Calculated properties

Cd2MgTe4Zn (Cm) / GGA-PBE / mean nearest-neighbour (NN) distance of cadmium for a coordination number of 4: 2.846 Å
CdHg2S4Zn (Pm), (1,1) superlattice / GGA-PBEsol / mean nearest-neighbour (NN) distance of cadmium for a coordination number of 4: 2.516 Å / mean nearest-neighbour (NN) distance of zinc for a coordination number of 4: 2.358 Å
CdHg2MgTe4 (Pc), (2,2) superlattice / GGA-PBEsol / mean nearest-neighbour (NN) distance of cadmium for a coordination number of 4: 2.818 Å / mean nearest-neighbour (NN) distance of magnesium for a coordination number of 4: 2.792 Å